A sheet of Mo2SeTe3 (Cm) (1 layer) was studied in v2-sregTM, where its hole conductivity effective mass (directional harmonic mean) equals 0.699 m0.